Calculated properties

r²SCAN+rVV10 predicts that a neutral In atom on Si's site in clean Si(001)-(2×1) under −3.0% biaxial strain (2.22 nm² cell) has a mean length of the In atom's bonds to the host (in the ninth atomic layer) of 2.50 Å.